Task: estimate the r2SCAN result for interstitial H (charge 0; as H on metal; nearest metals Zn at 1.7 Å, Zn at 1.7 Å, Ga at 3.1 Å, Ga at 3.2 Å and Zn at 3.4 Å) in InGaZnO4 (amorphous) (remark: not checked against measurements; a learned potential made the glass; the structure isn't a minimum in HSE06; this form is never the stable one in HSE06).
Answer: RMS field spread σB of the whole In, Ga and H EPR hyperfine pattern about its center of gravity 8.5 mT, square root of the second central moment of the full EPR spectrum due to In, Ga and H hyperfine interactions without the nucleus contributing most 4.7 mT and spin delocalization (participation ratio, fraction of the ~170-atom cell) 0.097